Simulation summary

trigonal Zn<sub>4</sub>HgCdO<sub>6</sub> in P3m1 by hybrid DFT (HSE06) → calculated E<sub>gap</sub> 0.39 eV